Simulation summary

Calculations on amorphous SiO₂ with a Hf₃Zr metal gate with DFT-r2SCAN (remark: a learned potential made the glass) yield an effective workfunction Φ_eff of 3.770 eV, a separated-electrode WF of 3.429 eV and a W_sep (unrelaxed) of 3.833 J m⁻². With DFT-r2SCAN, we obtain for amorphous HfSiO₄ with a crystalline Ti₃NbN₄ metal gate (remark: a learned potential made the glass; this method failed its lab check) an effective workfunction Φ_eff of 4.050 eV. With DFT-r2SCAN, we obtain for Fe3Ti on amorphous Al2O3 (remark: a learned potential made the glass; this method failed a lab check: effective work function on HfO₂) an effective workfunction Φ_eff of 4.112 eV. With DFT-r2SCAN, we obtain for amorphous Al₂O₃ with a BiRu metal gate (remark: a learned potential made the glass; this method failed a lab check: effective work function on HfO₂) an effective workfunction Φ_eff of 4.244 eV. With DFT-r2SCAN, we obtain for amorphous Al₂O₃ with a crystalline Ti₃AlC₄ metal gate, with 2 interfacial O atoms per nm² (remark: a learned potential made the glass; this method failed its lab check) an effective workfunction Φ_eff of 3.358 eV. Calculations on amorphous HfSiO₄ with a crystalline Ru metal gate, with 2 interfacial O atoms per nm² with DFT-r2SCAN (remark: a learned potential made the glass; this method failed its lab check) yield an effective workfunction Φ_eff of 5.349 eV. Calculations on Os3W on amorphous Al2O3 with DFT-r2SCAN (remark: a learned potential made the glass; this method failed a lab check: effective work function on HfO₂) yield an effective workfunction Φ_eff of 4.449 eV. Calculations on amorphous ZrO₂ with a Sn₃W metal gate with DFT-r2SCAN (remark: a learned potential made the glass; this method failed a lab check: effective work function on HfO₂) yield an effective workfunction Φ_eff of 4.272 eV. Calculations on amorphous Al₂O₃ with a Nb₃Cu metal gate with DFT-r2SCAN (remark: a learned potential made the glass; this method failed a lab check: effective work function on HfO₂) yield an effective workfunction Φ_eff of 3.888 eV. Calculations on amorphous ZrO₂ with a crystalline MoNbN₂ metal gate with DFT-r2SCAN (remark: a learned potential made the glass; this method failed its lab check) yield an effective workfunction Φ_eff of 3.559 eV. Calculations on amorphous HfO₂ with a crystalline Nb₃AlN₄ metal gate, with 7 interfacial O atoms per nm² with DFT-r2SCAN (remark: a learned potential made the glass; this method failed its lab check) yield an effective workfunction Φ_eff of 4.809 eV. With DFT-r2SCAN, we obtain for amorphous HfSiO₄ with a largely disordered TlW metal gate (remark: a learned potential made the glass; this method failed its lab check) an effective workfunction Φ_eff of 4.068 eV. Calculations on amorphous HfO₂ with a largely disordered Zr₃Pt metal gate, with 2 interfacial O atoms per nm² with DFT-r2SCAN (remark: a learned potential made the glass; this method failed its lab check) yield an effective workfunction Φ_eff of 3.599 eV. Calculations on amorphous HfO₂ with a crystalline TiAlN₂ metal gate, with 4.5 interfacial O atoms per nm² with DFT-r2SCAN (remark: a learned potential made the glass; this method failed its lab check) yield an effective workfunction Φ_eff of 4.737 eV. Calculations on amorphous Al₂O₃ with a crystalline Re₃Ta metal gate, with 4.5 interfacial O atoms per nm² with DFT-r2SCAN (remark: a learned potential made the glass; this method failed its lab check) yield an effective workfunction Φ_eff of 4.863 eV. With DFT-r2SCAN, we obtain for amorphous HfSiO₄ with a crystalline Mo metal gate (remark: a learned potential made the glass; this method failed its lab check) an effective workfunction Φ_eff of 4.303 eV.